Calculated properties

When EuPbSeTe (R3m, no. 160) ((0001) plane strained biaxially by -0.75%) is calculated with SevenNet-0 (machine-learned potential), the energy relative to the unstrained cell is 0.564 meV/atom and the mean in-plane stress, positive in tension is -0.373 GPa.
When TiTaCN (Cm, no. 8) is calculated with DFT (PBEsol), the density is 10.35 g/cm³, the mean distance to the nearest neighbour is 2.143 Å, the lattice constant a is 13.39 Å, the lattice constant b is 3.066 Å, the lattice constant c is 6.135 Å and the β of the conventional cell is 103.2 °.
We ran PET-OMAD-S (machine-learned potential) on Ge2Si3 (C2/m, no. 12) ((001) plane strained biaxially by +2.4%, remaining dimensions unchanged) and found that its energy relative to the unstrained cell is 13.10 meV/atom and its mean in-plane stress, positive in tension is 3.962 GPa.
We ran PET-OMat-S (machine-learned potential) on Ni6Si2Ge (P-6) and found that its shear modulus (Hill average) is 57.39 GPa, its Young's modulus (Hill average) is 155.3 GPa, its elastic constant C11 is 298.0 GPa, its elastic constant C12 is 146.6 GPa, its elastic constant C13 is 169.3 GPa and its elastic constant C33 is 162.1 GPa.
We ran DFT (PBE) on sodium antimony hexafluoride (Fm-3m, no. 225) (remark: doubtful) and found that its hole mass (harmonic mean over directions) is 5.297 m_e.
When the Hf-Zr-Ti-Mo compound HfZrTi2Mo8 (P3m1, no. 156) is calculated with PET-OMat-S (machine-learned potential), the shear modulus (Hill average) is 55.43 GPa, the Young's modulus (Hill average) is 151.4 GPa, the elastic constant C11 is 274.6 GPa, the elastic constant C12 is 157.4 GPa, the elastic constant C13 is 141.5 GPa and the elastic constant C33 is 265.4 GPa.
When the iridium aluminum silicide Ir2AlSi2 (P-3m1, no. 164) is calculated with DFT (PBEsol), the density of states within about 0.2 eV of the Fermi level is 0.206 states/eV per atom.
We ran DFT (PBEsol) on the Pt-Al compound Pt2Al3 (P-3m1, no. 164) and found that its density of states within about 0.2 eV of the Fermi level is 0.172 states/eV per atom.
When the copper aluminum selenide Cu2AlSe2 (I4/mmm, no. 139) (cell parameters taken from Cu2TlSe2) is calculated with DFT (PBEsol), the density of states within about 0.2 eV of the Fermi level is 0.508 states/eV per atom, the Drude plasma energy (mean over directions) is 3.575 eV, the Drude plasma energy (in the basal plane) is 3.782 eV, the Drude plasma energy (along c) is 3.119 eV, the resistivity times mean free path, ρλ (mean over directions) is 17.89 10⁻¹⁶ Ω m² and the resistivity times mean free path, ρλ (in the basal plane) is 15.69 10⁻¹⁶ Ω m².
We ran r²SCAN+D3(BJ) on VSnS2Se2 (P3m1, no. 156) ((0001) plane strained biaxially by +1.6%, remaining dimensions unchanged) and found that its net moment is 0.17 μB/atom.
We ran WC on rutile VO2 (P42/mnm) (+1.2% biaxial strain in the (001) plane) and found that its theoretical band gap is 0.00 eV. In the lab, unstrained VO2 (monoclinic) shows a band gap of 0.7 eV (semiconducting phase below 68 C).
When Gd2Mn3Ru (Ama2) is calculated with PBE+U, the largest spin moment on one atom is 6.980 μB.
When HgBe3S2Se2 (Pmm2, no. 25) is calculated with r²SCAN+D3(BJ), the mean electron mass is 0.30 m_e.
When ruthenium tetraoxide (P-43n, no. 218) is calculated with r²SCAN+D3(BJ), the lattice constant a is 8.341 Å, the density is 3.779 g/cm³, the mean distance to the nearest neighbour is 1.688 Å, the shortest distance from Ru to its first shell of neighbours is 1.688 Å and the longest distance from Ru to its first shell of neighbours is 1.689 Å. In the lab, RuO4 (monoclinic, C2/c) shows a density of 3.29 g/cm³ (298 K).
When the manganese zinc sulfide Mn2ZnS3 (C2/c, no. 15) is calculated with DFT (PBEsol) (remark: not the ground state), the net moment is 1.47 μB/atom.
When the vanadium tungsten oxide VWO4 (Cmmm, no. 65) is calculated with DFT (PBE) (remark: not the ground state), the net moment is 0.33 μB/atom.